Calculated properties

formula; symmetry; system; functional; remark; result
ytterbium dibromide (YbBr2); Pnnm, #58; (010) surface, 16.9 Å film; r2SCAN; "doubtful: two programs disagree under PBEsol; 4f levels left out"; ionization potential 7.72 eV
RuPbO3; P2_1/m, #11; -; HSE06+D3; -; cell volume per atom 13.1 Å3/atom
BiCsO2; C2/c, #15; neutral O vacancy, 32-atom cell; HSE06; -; "avg. 1NN radial relaxation around the defect (+ outward, − inward) -0.041 Å; maximum displacement of a host atom from its unrelaxed position 0.185 Å"
AlGa5PSb5; P1, #1; -; r2SCAN; -; "lattice constant a 4.265 Å; lattice parameter b 7.405 Å; unit-cell edge length c 11.26 Å"
InPd2 (001); Pnma, #62; 12.4 Å film; r²SCAN+rVV10; -; density of states within about 0.2 eV of the Fermi energy 0.342 states/eV per atom
SnFe2Ta; Fm-3m, #225; Sn-site Sb, 1 in 8; r2SCAN; not the ground state; "density of states within about 0.4 eV of the Fermi energy 0.867 states/eV per atom; degree of spin polarisation around EF -58.47 %; cell spin magnetic moment 25.3 μ_B; largest local magnetic moment (spin contribution) 2.078 μ_B"
ZrS2; -; Se substituting for S in a sheet, 2.08% Se; optB86b-vdW; -; CBM depth below vacuum 5.37 eV
Co4Mn8Si3Ge; P-43m, #215; -; r2SCAN; doubtful; formation enthalpy -0.29 eV per atom
Hf2Ge; I4/mcm, #140; Ge-site Si, 1 in 8; r²SCAN+rVV10; doubtful: it includes the strain energy of another functional's geometry; ΔE_sub -0.21 eV
Al6CuNiPt2; Cm, #8; -; r2SCAN; -; cell volume per atom 15.1 Å3/atom
MgHg3Se2Te2; Cmm2; neutral Hg interstitial, 32-atom cell, from the pure elements; LDA; doubtful; E_f 1.33 eV
RbKCd2As2; P4mm; neutral Cd interstitial, 24-atom cell, from the pure elements; LDA; doubtful: it includes the strain energy of another functional's geometry; E_f 1.80 eV